Calculated properties

With HSE06 on r²SCAN geometries, we obtain for a Ga atom (bonded to 5 O at 1.82 to 2.06 Å) in amorphous In-Ga oxide (In:Ga = 3:1) (defect-free, quenched sample 2) (remark: such values missed their lab check; a learned potential made the glass) a nuclear quadrupole coupling constant C_Q of ⁷¹Ga of -18.1 MHz.

With HSE06 on r²SCAN geometries, we obtain for a Ga atom (bonded to 5 O at 1.85 to 2.07 Å) (the lower in coupling of 2 such) in amorphous In-Ga-Zn-O (In:Ga:Zn = 4:1:1) (pristine structure from quench run 2) (remark: such values missed their lab check; a learned potential made the glass) a nuclear quadrupole coupling constant C_Q of ⁷¹Ga of -12.7 MHz.

Calculations on a Ga atom (bonded to 5 O; to 4 O without the defect; 3.99 Å from the defect) at interstitial H (charge -1; as H on metal; nearest metals In at 1.9 Å, Zn at 1.9 Å, Zn at 2.5 Å, In at 3.2 Å and In at 3.3 Å) in amorphous InGaZnO₄ quenched at 3 K/ps with HSE06 on r²SCAN geometries (remark: such values missed their lab check; a learned potential made the glass; usually not the lowest form at this charge; includes a lasting rearrangement of the glass) yield a nuclear quadrupole coupling constant C_Q of ⁷¹Ga of 10.9 MHz.

With HSE06 on r²SCAN geometries, we obtain for a Ga atom (bonded to 4 O; 3.29 Å from the defect) at an O vacancy holding two H (charge 0; as two H on metals; the missing O was bonded to 4 Ga; nearest metals Ga at 1.8 Å, Ga at 2.1 Å, Ga at 2.2 Å, Ga at 2.3 Å and Ga at 3.2 Å) in non-crystalline Ga₂O₃ (remark: such values missed their lab check; a learned potential made the glass) a nuclear quadrupole coupling constant C_Q of ⁷¹Ga of 9.3 MHz.